compound	space group	system	theory	work function [eV]
orthorhombic Ga3IrScY2Ge2	Amm2	(001) face, top layer 2 Ge, then Sc	r2SCAN	4.64